Simulation summary

We ran r²SCAN ΔSCF on an In atom (with a share of the trapped electrons; neighbours O at 2.16, 2.19, 2.29 and 2.33 Å; nearest metal Ga at 2.70 Å; 4.15 Å from the defect) at interstitial H (charge -1; as a hydroxyl; nearest metals In at 2.4 Å, In at 2.5 Å, Zn at 2.6 Å, Zn at 2.8 Å and Ga at 3.1 Å) in a-InGaZnO4 at a low density of 5.24 g/cm³ (remark: not checked against measurements; a learned potential made the glass; metals trap two of the electrons, and in HSE06 such forms are almost never as stable as charge +1; includes a lasting rearrangement of the glass; without the cell's charged background, about 0.2 eV higher per unit of positive charge) and found that its In 3d core-level binding energy shift relative to the In average in the defect-free film is -0.44 eV.